Computed values

polar orthorhombic hafnium oxide (Pca2_1, #29), H_{i}–N_{O} center, charge -2, at a 4-fold site of O, C1 symmetry, local vibrational mode: the 2nd highest of 3 by r2SCAN => H→D isotope shift of the defect's harmonic vibrational frequency -358.2 cm^-1, H/D wavenumber ratio in the harmonic approximation on deuteration of the defect 1.380
α-quartz SiO2 (P3221), Sn on Si's site next to interstitial O, charge +2, C1 symmetry, local vibrational mode: the only one, mainly a stretch of O-O by r2SCAN (remark: its lab check passed, but had no case like this) => harmonic wavenumber shift Δν on substituting ¹⁸O for ¹⁶O at the defect's oxygen site -41.1 cm^-1, isotopic shift in harmonic frequency on substituting ¹⁸O for ¹⁶O at a site 1.23 Å from the defect's O -40.3 cm^-1
2H-molybdenum disulfide, H_{i}–C_{S} center, 2H polytype, at the measured lattice, charge -1, C3v symmetry, local vibrational mode: the highest of 5, mainly a stretch of C-H by r2SCAN => H→D isotope shift of the defect's harmonic vibrational frequency -816.5 cm^-1, H/D wavenumber ratio in the harmonic approximation on deuteration of the defect 1.359, harmonic isotope shift ν(¹³C) − ν(¹²C) for substitution of the defect C atom -9.5 cm^-1
4H-silicon carbide, O_{i}–C_{i} center, 4H polytype, charge +1, Cs symmetry, local vibrational mode: the highest of 4, mainly a stretch of C-C by r2SCAN => harmonic isotope shift ν(¹³C) − ν(¹²C) for substitution of the defect C atom -39.3 cm^-1, harmonic wavenumber shift Δν on substituting ¹⁸O for ¹⁶O at the defect's oxygen site -1.5 cm^-1, harmonic isotope shift ν(¹³C) − ν(¹²C) for one C neighbor 1.43 Å from the defect's C -12.6 cm^-1
bixbyite indium oxide (Ia-3, #206), Ge_{In}–C_{O} center, charge +3, C1 symmetry, local vibrational mode: the highest of 4, mainly a stretch of O-C by r2SCAN (remark: its lab check passed, but had no case like this) => harmonic isotope shift ν(¹³C) − ν(¹²C) for substitution of the defect C atom -36.2 cm^-1, change in harmonic vibrational frequency on ¹⁸O labelling of one ¹⁶O lying 1.28 Å from the C of the defect -24.5 cm^-1
rhombohedral LaAlO3 (R-3c), interstitial H, charge +1, C1 symmetry, local vibrational mode: the highest of 3, mainly a stretch of O-H by r2SCAN (remark: rough, as the stretch pulls hard on its neighbours) => H→D isotope shift of the defect's harmonic vibrational frequency -891.7 cm^-1, H/D wavenumber ratio in the harmonic approximation on deuteration of the defect 1.372, change in harmonic vibrational frequency on ¹⁸O labelling of one ¹⁶O lying 0.98 Å from the H of the defect -11.1 cm^-1
monoclinic IGZO (P2/m, #10), point defect N_{i}, Ga and Zn ordered in rows, charge +3, C1 symmetry, local vibrational mode: the 3rd highest of 3 found about its light atoms by r2SCAN (remark: its lab check passed, but had no case like this; further local modes may be missing) => ν_harm(¹⁵N) − ν_harm(¹⁴N) for isotopic substitution of the defect N -4.0 cm^-1
baddeleyite (zirconia), N_{O}–Ga_{Zr} center, charge +2, at a 3-fold site of O, C1 symmetry, local vibrational mode: the only one by r2SCAN (remark: its lab check passed, but had no case like this) => ν_harm(¹⁵N) − ν_harm(¹⁴N) for isotopic substitution of the defect N -18.0 cm^-1, change in harmonic vibrational frequency on ¹⁸O labelling of one ¹⁶O lying 1.41 Å from the N of the defect -16.2 cm^-1
cuprite (cuprous oxide), H_{i}–Va_{O} center, charge +1, D2d but nearly Td symmetry, local vibrational mode: the 2nd highest of 2 by r2SCAN (remark: the H fills the vacancy) => H→D isotope shift of the defect's harmonic vibrational frequency -355.9 cm^-1, H/D wavenumber ratio in the harmonic approximation on deuteration of the defect 1.403
cubic boron nitride, point defect H_{i}, charge +1, Cs symmetry, local vibrational mode: the highest of 2, mainly a stretch of N-H by r2SCAN (remark: rough, as the stretch pulls hard on its neighbours) => H→D isotope shift of the defect's harmonic vibrational frequency -957.4 cm^-1, H/D wavenumber ratio in the harmonic approximation on deuteration of the defect 1.374, Δω_harm (¹⁴N → ¹⁵N at an N site 1.00 Å from the defect H) -6.4 cm^-1
β-Si3N4 (P63/m), N on Si's site, charge +2, Cs symmetry, local vibrational mode: the highest of 4 by r2SCAN => ν_harm(¹⁵N) − ν_harm(¹⁴N) for isotopic substitution of the defect N -22.9 cm^-1, harmonic mode shift Δν on ¹⁵N labelling of one ¹⁴N site 1.35 Å away from the defect N -6.0 cm^-1
wurtzite aluminum nitride (P6_3mc, #186), H_{i}–B_{Al} center, charge +1, Cs symmetry, local vibrational mode: the highest of 3, mainly a stretch of N-H by r2SCAN => H→D isotope shift of the defect's harmonic vibrational frequency -960.5 cm^-1, H/D wavenumber ratio in the harmonic approximation on deuteration of the defect 1.374, Δω_harm (¹⁴N → ¹⁵N at an N site 1.01 Å from the defect H) -6.7 cm^-1
zinc-blende GaAs (F-43m), Si on As's site next to interstitial H, charge 0, nearly C3v symmetry, local vibrational mode: the 4th highest of 6 by r2SCAN => H→D isotope shift of the defect's harmonic vibrational frequency -7.1 cm^-1, H/D wavenumber ratio in the harmonic approximation on deuteration of the defect 1.022, Δω_harm (²⁸Si→³⁰Si at defect Si) -6.7 cm^-1
wurtzite zinc oxide (P6_3mc, #186), H_{i}–Ag_{Zn} center, charge 0, Cs symmetry, local vibrational mode: the 3rd highest of 4, a bend or wag of H across its bond to O by r2SCAN => change in harmonic vibrational frequency on ¹⁸O labelling of one ¹⁶O lying 0.98 Å from the H of the defect -3.3 cm^-1
wurtzite gallium nitride, H_{i}–O_{N} center, charge 0, Cs symmetry, local vibrational mode: the highest of 4 by r2SCAN => H→D isotope shift of the defect's harmonic vibrational frequency -513.4 cm^-1, H/D wavenumber ratio in the harmonic approximation on deuteration of the defect 1.399
monoclinic HZO (Pc, #7), point defect Si_{Hf}, polar orthorhombic phase, Hf and Zr in alternate (001) planes, charge 0, C1 symmetry, local vibrational mode: the 2nd highest of 3 by r2SCAN (remark: its lab check passed, but had no case like this; the structure may be metastable in r2SCAN) => Δω_harm (²⁸Si→³⁰Si at defect Si) -11.5 cm^-1, change in harmonic vibrational frequency on ¹⁸O labelling of one ¹⁶O lying 1.63 Å from the Si of the defect -21.3 cm^-1